First-principles data

We ran r2SCAN on CdCr4Se8 [F-43m] and found that its E_form is -0.73 eV atom⁻¹.
When BiGaO3 [Pcca] is calculated with r2SCAN with the gap of HSE06, with independent particles, the max. principal optical refractive index extrapolated to zero photon energy is 2.18 and the E0 (Wemple-DiDomenico model) is 7.5 eV.
We ran r2SCAN, with independent particles on NpNiRu [Imma] and found that its extinction coefficient κ of the film at a wavelength of 248 nm is 3.05 and its film RI at 248 nm is 1.72.
When SrMg2Pd [Cmcm] (start: r²SCAN) is calculated with G0W0 from r2SCAN, the quasiparticle residue ZF at the Fermi surface in G₀W₀ starting from r2SCAN is 0.70, the Fermi-level band narrowing in r2SCAN-based single-shot GW is 4 % and the r2SCAN+G0W0 occupied QP bandwidth is 6.17 eV.
We ran r2SCAN on Tm4ZrN5 [I4/m] and found that its mean atomic volume is 13.2 Å³/atom.
When Zr8C4N3 [P4332] is calculated with r2SCAN+rVV10, for the best-conducting or the mean polarisation (remark: above a zero of ε1 at 2.29 eV that is too damped to count), the lowest plasmon excitation energy (polarization-averaged or polarized along the best-conducting direction) is 16.49 eV.
We ran AMSET without the carriers' screening of phonons (r2SCAN's bands fitted to HSE06's, with spin-orbit coupling) on TlLaF4 [P4/mmm] and found that its polar optical phonon (POP) fraction of intrinsic electron scattering at 900 K is 94 %, its AMSET n-type PF_best/PF_worst at 900 K and the optimal doping for the best axis is 21.0, its maximum n-type power factor along the best axis at 900 K (AMSET) is 3.7 μW/(cm K²), its electron conductivity σn at 900 K (10¹⁹ electrons/cm³, AMSET) is 3 S/cm and its μn from AMSET at 900 K and 10¹⁹ electrons/cm³ is 2 cm²/(V s).
When the (11-20) surface of theta-Ni2Si [P63/mmc] (no spin) is calculated with r2SCAN, the surface energy γ is 1.83 J m-2.